formula; symmetry; system; theory; result
K4SSe; P4/mmm; -; PET-MAD-S 1.6 (machine-learned potential); E_form -1.3 eV/atom
BaPbF4; P4/mmm; -; DFT-HSE06; theoretical band gap Eg 5.3 eV
NbMoN; P4/nmm; under biaxial strain of +2% in the (001) plane; WC; theoretical band gap Eg 0.0 eV
MgHgSe2; C2/m; -; HSE06@PBE; theoretical minimum direct band gap 2.060 eV